InGe2TaTe8 in Cm by DFT (r2SCAN) → D(E) averaged from about 0.4 eV below to about 0.4 eV above E_F 0.266 states/eV per atom
Pt8GeSi7 in Pm, on the lattice of Ni8GeSi7 by SCAN → D(E) averaged from about 0.4 eV below to about 0.4 eV above E_F 0.193 states/eV per atom
HfWSiGe in Pmmm by DFT (LDA) → D(E) averaged from about 0.4 eV below to about 0.4 eV above E_F 0.534 states/eV per atom
Ru4PdNi3Si4 in Pm, +1% uniaxial strain along [010] by DFT (PBEsol) → D(E) averaged from about 0.4 eV below to about 0.4 eV above E_F 0.718 states/eV per atom, E_strain 0.930 meV/atom, uniaxial tensile stress (negative in compression) 2.534 GPa
Pd2Co7Sn3 in P3m1 by WC → D(E) averaged from about 0.4 eV below to about 0.4 eV above E_F 1.196 states/eV per atom, spin polarisation near the Fermi level -63.17 %, highest spin moment of any atom 1.690 Bohr magnetons
HfNbTi2O8 in Cm, -0.75% biaxial strain in the (001) plane by DFT (PBE) (remark: doubtful) → D(E) averaged from about 0.4 eV below to about 0.4 eV above E_F 0.353 states/eV per atom
TaTiN2 in P-6, +1.5% biaxial strain in the (0001) plane by DFT (r2SCAN) → D(E) averaged from about 0.4 eV below to about 0.4 eV above E_F 0.356 states/eV per atom
Zr2SeTe3 in P3m1, on the lattice of Mo2SeTe3 by DFT (PBE) → D(E) averaged from about 0.4 eV below to about 0.4 eV above E_F 0.868 states/eV per atom
MnFe2Ni3 in C2/m by DFT (LDA) → D(E) averaged from about 0.4 eV below to about 0.4 eV above E_F 1.286 states/eV per atom, spin polarisation near the Fermi level 14.54 %, highest spin moment of any atom 2.154 Bohr magnetons
Ag5InSbO6 in P312 by LAK → D(E) averaged from about 0.4 eV below to about 0.4 eV above E_F 0.137 states/eV per atom
V6CN5 in P2/m, -1% biaxial strain in the (001) plane by optB86b-vdW → D(E) averaged from about 0.4 eV below to about 0.4 eV above E_F 0.787 states/eV per atom
Nb5N6 in P63/mcm, +3.6% uniaxial strain along [11-20] by DFT (PBEsol) (remark: doubtful) → D(E) averaged from about 0.4 eV below to about 0.4 eV above E_F 0.288 states/eV per atom
Si3Sb4 in P6_3/m by RPBE → D(E) averaged from about 0.4 eV below to about 0.4 eV above E_F 0.318 states/eV per atom
TiZrGe in Cmcm by DFT (PBEsol) → D(E) averaged from about 0.4 eV below to about 0.4 eV above E_F 1.149 states/eV per atom, VRH shear modulus G 66.59 GPa, Young's modulus (Voigt–Reuss–Hill average) 171.0 GPa, frequency of the highest optical mode at Γ in the computed cell 295.0 cm-1, Poisson's ratio ν_H in the Hill approximation 0.284, longitudinal wave speed c_L in a polycrystal 5.798 km s⁻¹
Ti2Cr2AlN3 in P6_3mc, -3% biaxial strain in the (0001) plane by DFT (PBE) → D(E) averaged from about 0.4 eV below to about 0.4 eV above E_F 0.534 states/eV per atom, E_strain 27.04 meV/atom, mean biaxial stress (tension positive) -13.33 GPa
Mo3ReS6Se2 in Cm, -1.5% biaxial strain in the (100) plane by GFN1-xTB (tight binding) → D(E) averaged from about 0.4 eV below to about 0.4 eV above E_F 0.243 states/eV per atom
Ge5C7 in Cm by DFT (LDA) → D(E) averaged from about 0.4 eV below to about 0.4 eV above E_F 0.103 states/eV per atom
HfZrAs2P2 in Pm, +1.2% uniaxial strain along [100] by SCAN → D(E) averaged from about 0.4 eV below to about 0.4 eV above E_F 0.146 states/eV per atom
Hf2Nb2Mo2C5 in Cm, -1.6% biaxial strain in the (001) plane by DFT (PBEsol) → D(E) averaged from about 0.4 eV below to about 0.4 eV above E_F 0.346 states/eV per atom, E_strain 9.863 meV/atom, mean biaxial stress (tension positive) -8.274 GPa
WMoTe4 in P2_1/m, +1.5% uniaxial strain along [100] by PBE+D3(BJ) → D(E) averaged from about 0.4 eV below to about 0.4 eV above E_F 0.351 states/eV per atom, E_strain 2.261 meV/atom, uniaxial tensile stress (negative in compression) 1.973 GPa
MgAg2 in Immm by DFT (r2SCAN) → D(E) averaged from about 0.4 eV below to about 0.4 eV above E_F 0.287 states/eV per atom
Ag2PdSn in P3m1, at 8 GPa by optB88-vdW → D(E) averaged from about 0.4 eV below to about 0.4 eV above E_F 0.362 states/eV per atom
PdNiSi2 in Pm by DFT (r2SCAN) → D(E) averaged from about 0.4 eV below to about 0.4 eV above E_F 0.269 states/eV per atom
MnFePtNi9 in P3m1 by DFT (PBEsol) → D(E) averaged from about 0.4 eV below to about 0.4 eV above E_F 1.125 states/eV per atom, spin polarisation near the Fermi level -36.83 %, highest spin moment of any atom 3.291 Bohr magnetons